Simulation summary

1. Sr2InGaTe5 in #36: r2SCAN+rVV10 n-type DOS effective mass 0.49 m₀, electron effective density of states (Nc) at 300 K 8.6e+18 cm⁻³, energy distance from the lowest conduction band to the next 0.26 eV, hole effective mass mp* 0.91 m₀, valence-band density-of-states effective mass 1.2 m₀, NV (300 K) 3.3e+19 cm⁻³
2. TlAgBiBr6 in #163: r2SCAN+rVV10 interband ε2 at 3 eV 2.8, interband ε2 at 5 eV 6.4
3. CsICl6 in C2/c: r2SCAN+rVV10 shifted to the HSE06 gap lowest photon energy with direct absorption coefficient α_dir ≥ 1 μm⁻¹ 3.13 eV, theoretical absorption onset energy minus bandgap 0.13 eV, lowest photon energy with direct absorption coefficient α_dir ≥ 10 μm⁻¹ 3.19 eV, α_dir(589 nm) 0.00 per μm, maximum theoretical PV efficiency for a 0.5-micrometer-thick absorber (direct absorption only) 3.0 %
4. SrHg3 in #194: DFT (r2SCAN) plasma frequency 5.12 eV, vF,rms 7.35 ×10⁵ m/s, product of electrical resistivity ρ and carrier mean free path λ 14.5 ×10⁻¹⁶ Ω m², minimum plasma energy ħω_p 4.90 eV, ωp,max 5.54 eV, ρλ along the most favorable axis 12.4 ×10⁻¹⁶ Ω m²
5. VCrB2 in #38: DFT (r2SCAN) second-order elastic constant C44 233 GPa, second-order elastic constant C55 232 GPa, second-order elastic constant C66 292 GPa
6. Zr2TiNiPd3As4 in #6: DFT (r2SCAN) mean net atomic charge of Zr from Bader analysis 1.63 e, mean net atomic charge of Ti from Bader analysis 1.49 e, mean net atomic charge of Ni from Bader analysis -0.15 e, mean net atomic charge of Pd from Bader analysis -0.42 e, mean net atomic charge of As from Bader analysis -0.84 e
7. C5H4ClNO3S in P21/c: r2SCAN+rVV10 per-atom electron population of the occupied N(2p) states 3.5, N 2p-band center vs. VBM (occupied states) -6.64 eV, per-atom electron population of the occupied S(3p) states 1.5, S 3p-band center vs. VBM (occupied states) -6.26 eV, per-atom electron population of the occupied Cl(3p) states 5.0, Cl 3p-band center vs. VBM (occupied states) -2.85 eV
8. Sc2Ni3Rh3 in #47: DFT (r2SCAN) NN Ni–Ni separation 2.63 Å, Ni–Rh nearest-neighbor distance 2.65 Å, Sc–Rh nearest-neighbor distance 2.65 Å
9. TaMn4Zn in #216: DFT (r2SCAN) theoretical energy gap including spin-orbit interaction 0.00 eV
10. La2Rh3Ga2 in #63: DFT (r2SCAN) formation energy per atom -0.80 eV/atom
11. Rb2InCrI6 in #87: r2SCAN+U+rVV10 Cr-site μ_spin magnitude (incl. SOC) 3.75 μB
12. Cs2KLaF6 in P21/c: hybrid DFT (HSE06) theoretical Eg 8.36 eV
13. CaNiRh2B in #123: DFT (r2SCAN) main component Vzz of the EFG tensor at Ca -0.70 ×10²¹ V/m², electric field gradient asymmetry η at the calcium nucleus 0.00, magnitude of the Ca quadrupole coupling constant 0.695 MHz, highest pure quadrupole resonance frequency of calcium 0.149 MHz, main component Vzz of the EFG tensor at Ni 0.67 ×10²¹ V/m², electric field gradient asymmetry η at the nickel nucleus 0.00
14. K2CoNpO6 in #139: r2SCAN+U volume per atom 14.6 Å3/atom
15. FePCl8 in #57: hybrid DFT (HSE06) theoretical Eg 3.76 eV
16. V3MoCr2 in #123: DFT (r2SCAN) product of resistivity and electron mean free path along the least favourable axis 21.8 ×10⁻¹⁶ Ω m²